[HSE] orthorhombic InAlGa2Sb4 in Amm2: theoretical direct gap E_g,dir = 0.718 eV
[MS0] cubic Be4IrIn in F-43m, on the lattice of Be4IrAl: theoretical direct gap E_g,dir = 0.858 eV
[r²SCAN+rVV10] tetragonal BeAg2SiTe4 in I-42m: theoretical direct gap E_g,dir = 0.455 eV
[LDA+SOC] tetragonal NaLi2BN2 in I4/mmm: theoretical direct gap E_g,dir = 2.493 eV
[HSE] antifluorite Ca2Si, +1.5% uniaxial strain along [001]: theoretical direct gap E_g,dir = 1.044 eV; vs experimental value: unstrained Ca2Si (Pnma): band gap 0.9 eV (298 K)
[r²SCAN] RbK2ScCl6 in R-3, +0.5% uniaxial strain along [11-20]: theoretical direct gap E_g,dir = 4.687 eV
[HSE12s] rhombohedral Al4NAs2P in R3m: theoretical direct gap E_g,dir = 0.442 eV, hole eff. mass (directional harmonic avg.) = 0.290 m0, modulus of rigidity (Hill average) = 28.90 GPa, VRH Young's modulus = 78.69 GPa, elastic stiffness coefficient c11 = 121.0 GPa, elastic stiffness coefficient c12 = 96.55 GPa
[B1WC] tetragonal ordered Na2S0.5Se0.5 in P4/mmm: theoretical direct gap E_g,dir = 3.195 eV
[M08-HX] cooperite (PtS), -2.4% biaxial strain in the (110) plane, other dimensions held: theoretical direct gap E_g,dir = 4.751 eV; vs experimental value: PtS (tetragonal, B17, P42/mmc): band gap 0.64 eV (polycrystal, thermal gap, p-type)
[M05-2X] Tl2TiBr6 in C2/m: theoretical direct gap E_g,dir = 5.464 eV
[PBEsol+D3(BJ)] chalcopyrite AgAlS2: theoretical direct gap E_g,dir = 2.074 eV; vs experimental value: band gap 3.13 eV (chalcopyrite)
[LC-ωPBE] tetragonal Cd3WN4 in I-42m: theoretical direct gap E_g,dir = 8.056 eV
[HSE06+D3(BJ)] monoclinic Ga2S3 in C2/m: theoretical direct gap E_g,dir = 2.557 eV; vs experimental value: Ga2S3 (Cc): band gap 2.8 eV
[RS-DDH] hexagonal YHBrI in P6_3mc: theoretical direct gap E_g,dir = 4.791 eV
[HSE] Ga5AlP2As4 in R3, +1.2% uniaxial strain along [1-100]: theoretical direct gap E_g,dir = 1.524 eV, elastic strain energy = 1.254 meV/atom, uniaxial tensile stress (negative in compression) = 1.508 GPa
[DD-r²SCANH] scheelite-type BaMoO4, +2.4% uniaxial strain along [100]: theoretical direct gap E_g,dir = 7.002 eV; vs experimental value: unstrained BaMoO4 (scheelite, I41/a): optical gap 4.47 eV (powder, ball-milled 30 min at 850 rpm, crystallite size 27 nm, UV-Vis absorption)